the reaction CH3OH* → CH3O* + H* on Ru(0001) precovered with 5.9 Cl per nm² (1.02 nm² cell) was studied in rev-vdW-DF2, where its O-H bond length in the transition state (breaking bond) equals 1.45 Å, its abs(ν<sub>imag</sub>) at the TS, rigid slab equals 1132 cm⁻¹, its net Bader charge on the adsorbate in the activated complex equals -0.32 e and its ZPE difference between transition state and initial state equals -0.24 eV. Within rev-vdW-DF2, HCOOH* → HCOO* + H* on Mo(110) already carrying 2.9 × 10¹⁴ (CH<sub>3</sub>)<sub>3</sub>CN/cm² (1.75 nm² surface supercell) is found to have an O-H bond length in the transition state (breaking bond) of 1.24 Å, an abs(ν<sub>imag</sub>) at the TS, rigid slab of 1297 cm⁻¹, a net Bader charge on the adsorbate in the activated complex of -1.22 e and a ZPE difference between transition state and initial state of -0.17 eV.